Formula & Space group & Case & Functional & Remark & Result \\
\hline
MnRhCoSi & F-43m & - & DFT (PBEsol) & - & energy of formation -0.5 eV/atom \\
Sr2PtH4 & I4/mmm & - & rSCAN & - & volume 15 Å³/atom \\
CdSn$_{2}$S$_{3}$ & Cmcm, #63 & - & rev-vdW-DF2 & - & theoretical band gap 0.0 eV \\
PF3 & Ama2 & -0.75% biaxial strain in the (100) plane & r2SCAN+D3(BJ) & - & energy relative to the unstrained cell 0.614 meV/atom; mean in-plane stress, positive in tension -0.192 GPa \\
C$_{6}$H$_{4}$BrNO & P2$_{1}$, #4 & P = 2 GPa & DD-RSH-CAM & - & theoretical band gap 4.0 eV \\
Y$_{2}$ScAlN$_{4}$ & I-4m2, #119 & - & PET-MAD-S 1.6 (machine-learned potential) & - & lowest optical phonon at the zone centre (negative if imaginary) -292.2 cm⁻¹ \\
LaNiCuSi$_{2}$ & P4/nmm, #129 & - & r2SCAN meta-GGA & - & energy of formation -0.7 eV/atom \\
In2Ga2AlSb5 & C2221 & - & DFT (PBEsol) & doubtful: it relaxed to a cell whose proportions differ from the given one's by over 8% & volume 31 Å³/atom \\